Computed values

Calculations on the (010) face of TiGeN$_{2}$O [Cc, monoclinic] (thickness t = 12.0 Å) with HISS yield a computed smallest direct gap of 3.792 eV.

With HSEsol, we obtain for the (100) face of BaZnOS [Pca2$_{1}$, orthorhombic] (thickness t = 12.5 Å) (remark: doubtful: differences from other cells or methods may come from unequal k-meshes, smearings or other settings) a computed smallest direct gap of 3.094 eV.